Simulation summary

Experiment gives ZnO (hexagonal, P63mc) a band gap of 3.35 eV. DFT (LDA) predicts that rock-salt ZnO in Fm-3m has a computed band gap Eg of 1.27 eV.
WC gives Ag₂Cr₃Se₄S₂Te in P3 a computed band gap Eg of 0.00 eV.